| compound | space group | system | lab value | theory | remark | result |
|---|---|---|---|---|---|---|
| Al2Ba3Si2 | No. 71 | - | - | r2SCAN | - | N(E) within ~0.2 eV of E_F 0.399 states/eV per atom |
| NbMo | Cmmm | +1.5% shear strain between [010] and [100] | - | WC | - | N(E) within ~0.2 eV of E_F 0.637 states/eV per atom; ⟨v_F⟩ 7.519 10⁵ m/s |
| BiFeSrBaO6 | No. 216 | (001) in-plane biaxial strain of +2.4% | - | LDA | not the ground state; doubtful | N(E) within ~0.2 eV of E_F 0.080 states/eV per atom; degree of spin polarisation around E_F -72.21 % |
| dyscrasite (Ag3Sb) | No. 25 | uniaxial strain ∥ [001]: -2% | - | r2SCAN+rVV10 | - | N(E) within ~0.2 eV of E_F 0.276 states/eV per atom; ⟨v_F⟩ 9.566 10⁵ m/s; strain energy per atom 1.112 meV per atom; applied uniaxial stress (σ > 0 for tension) -0.823 GPa |
| WTi | No. 65 | - | - | PBEsol+SOC | - | N(E) within ~0.2 eV of E_F 1.383 states/eV per atom; ⟨v_F⟩ 3.864 10⁵ m/s |
| Al2Ni3Pt3 | No. 47 | - | - | LDA | - | N(E) within ~0.2 eV of E_F 0.907 states/eV per atom; degree of spin polarisation around E_F -22.39 %; largest local magnetic moment (spin contribution) 0.289 Bohr magnetons |
| CuGaRbN2 | No. 115 | - | - | r2SCAN | - | N(E) within ~0.2 eV of E_F 0.767 states/eV per atom |
| CuSnO2 | I4mm | - | - | PBE | - | N(E) within ~0.2 eV of E_F 0.547 states/eV per atom; ⟨v_F⟩ 3.101 10⁵ m/s |
| Ba2TaSnO6 | P4/mmm | +3.6% biaxial strain in the (001) plane | - | PBE | - | N(E) within ~0.2 eV of E_F 0.102 states/eV per atom |
| ZnSiN2 | No. 187 | - | - | r2SCAN | - | N(E) within ~0.2 eV of E_F 0.256 states/eV per atom; ⟨v_F⟩ 5.111 10⁵ m/s |
| AlB2-type ScB2 | No. 191 | +2% strain along the [11-20] axis, no transverse cell relaxation | - | PBEsol | - | N(E) within ~0.2 eV of E_F 0.307 states/eV per atom; ⟨v_F⟩ 6.009 10⁵ m/s; strain energy per atom 6.032 meV per atom; applied uniaxial stress (σ > 0 for tension) 9.849 GPa |
| InBSb2 | No. 115 | - | - | r2SCAN+D3(BJ) | - | N(E) within ~0.2 eV of E_F 0.070 states/eV per atom |
| NbTi4N5 | No. 166 | keeping the Hf4NbN5 lattice | - | r2SCAN | - | N(E) within ~0.2 eV of E_F 0.503 states/eV per atom |
| InScZrC | No. 187 | - | - | PBEsol | - | N(E) within ~0.2 eV of E_F 0.615 states/eV per atom |
| Al | No. 225 | - | shear modulus 26.1 GPa (293 K), Young's modulus 71 GPa (in tension), C11 108 GPa (fcc, single crystal, 298 K), C12 62 GPa (fcc, single crystal, 298 K) | rev-vdW-DF2 | - | N(E) within ~0.2 eV of E_F 0.395 states/eV per atom; ⟨v_F⟩ 15.13 10⁵ m/s; modulus of rigidity (Hill average) 26.57 GPa; isotropic Young's modulus in the Voigt–Reuss–Hill (VRH) scheme 71.10 GPa; stiffness matrix element C11 103.7 GPa; stiffness matrix element C12 57.76 GPa |
| Ti4B3C | No. 6 | +2.4% biaxial strain in (001), no Poisson relaxation | - | optB88-vdW | - | N(E) within ~0.2 eV of E_F 0.501 states/eV per atom |
| L10 FeNi | No. 123 | (001) in-plane biaxial strain of +2% | unstrained Fe0.5Ni0.5 (alloy, Fm-3m): ordered moment 2.54 μB (single crystal, for Fe, 300 K, disordered, neutron scattering) | LDA | - | N(E) within ~0.2 eV of E_F 0.698 states/eV per atom; ⟨v_F⟩ 4.025 10⁵ m/s; degree of spin polarisation around E_F -39.40 %; largest local magnetic moment (spin contribution) 2.505 Bohr magnetons |
| CuC2N2S2 | P-1 | +1% biaxial strain in the (010) plane | - | vdW-DF-cx | - | N(E) within ~0.2 eV of E_F 0.292 states/eV per atom; strain energy per atom 0.170 meV per atom; average in-plane normal stress (+ tensile, − compressive) 0.232 GPa |
| AlGaNSb | No. 160 | - | - | rev-vdW-DF2 | - | N(E) within ~0.2 eV of E_F 0.196 states/eV per atom |
| Bi3Ga2In | No. 156 | (0001) in-plane biaxial strain of +0.8% | - | r2SCAN | - | N(E) within ~0.2 eV of E_F 0.077 states/eV per atom |
| MnSb | No. 194 | - | ordered moment 3.3 μB (NiAs type, powder, for Mn, 293 K, magnetic form factor extrapolated to zero scattering vector, neutron diffraction) | LDA | - | N(E) within ~0.2 eV of E_F 0.913 states/eV per atom; degree of spin polarisation around E_F -33.05 %; largest local magnetic moment (spin contribution) 2.779 Bohr magnetons |
| MoWC2 | No. 194 | (0001) in-plane biaxial strain of -0.75% | - | PBEsol | - | N(E) within ~0.2 eV of E_F 0.272 states/eV per atom; strain energy per atom 3.002 meV per atom; average in-plane normal stress (+ tensile, − compressive) -6.244 GPa |
| AgPt | No. 187 | uniaxial strain ∥ [0001]: +0.75% | - | PBE | - | N(E) within ~0.2 eV of E_F 0.385 states/eV per atom; ⟨v_F⟩ 8.851 10⁵ m/s |
| Cd3AgPt3Co | No. 99 | keeping the CoAu3AgCd3 lattice | - | r2SCAN | - | N(E) within ~0.2 eV of E_F 0.331 states/eV per atom; degree of spin polarisation around E_F -4.06 %; largest local magnetic moment (spin contribution) 2.120 Bohr magnetons |